Task: estimate the OFR2 result for TaW<sub>2</sub>Al<sub>6</sub> (C222).
Answer: mean density of states in a window of roughly ±0.2 eV centred on E<sub>F</sub> 0.713 states/eV per atom